First-principles data

With r2SCAN, we obtain for H in an interstitial position in zircon-type ZrSiO4 (charge +1, C1 symmetry, atom: the defect's H, with 1 O and 1 Zr as neighbours) an O-H-Zr angle of 64 degrees, a d(H···O) to the closest acceptor that O–H points towards of 1.88 Å, a R(O···O) to the nearest acceptor faced by the O–H group of 2.86 Å and an O-H···O angle to the nearest acceptor that the O-H bond points toward of 166 degrees.